MgNi<sub>2</sub>Zn (Fm-3m) was studied in r2SCAN meta-GGA, where its colour CIELAB (L*) equals 81, its colour CIELAB (a*) equals -3, its colour CIELAB (b*) equals 20 and its colour CIELAB (C*) equals 20.

La<sub>2</sub>NiPd<sub>3</sub>Sb<sub>4</sub> (P-4m2) was studied in r2SCAN meta-GGA, where its colour CIELAB (L*) equals 75, its colour CIELAB (a*) equals 0.00, its colour CIELAB (b*) equals 4 and its colour CIELAB (C*) equals 4.

Within r2SCAN meta-GGA, Sc4Cu2AuZn (R-3m) is found to have a colour CIELAB (L*) of 68, a colour CIELAB (a*) of 6, a colour CIELAB (b*) of 4 and a colour CIELAB (C*) of 7.

Sc<sub>4</sub>RuPd<sub>2</sub>Sn (R-3m) was studied in r2SCAN meta-GGA, where its colour CIELAB (L*) equals 70, its colour CIELAB (a*) equals -1, its colour CIELAB (b*) equals -4 and its colour CIELAB (C*) equals 4.

Within r2SCAN meta-GGA, Pd<sub>3</sub>PtAg<sub>4</sub> (Immm) is found to have a colour CIELAB (L*) of 81, a colour CIELAB (a*) of 2, a colour CIELAB (b*) of 5 and a colour CIELAB (C*) of 5.

Ti2Au8Zn (C2/m) was studied in r2SCAN meta-GGA, where its colour CIELAB (L*) equals 77, its colour CIELAB (a*) equals 1, its colour CIELAB (b*) equals -3 and its colour CIELAB (C*) equals 3.

Within r2SCAN meta-GGA, LaYAgAl (F-43m) is found to have a colour CIELAB (L*) of 76, a colour CIELAB (a*) of 2, a colour CIELAB (b*) of -2 and a colour CIELAB (C*) of 3.

VMn<sub>5</sub>Ga<sub>2</sub> (I4/mmm) was studied in r2SCAN meta-GGA, where its colour CIELAB (L*) equals 78, its colour CIELAB (a*) equals 1, its colour CIELAB (b*) equals 7 and its colour CIELAB (C*) equals 7.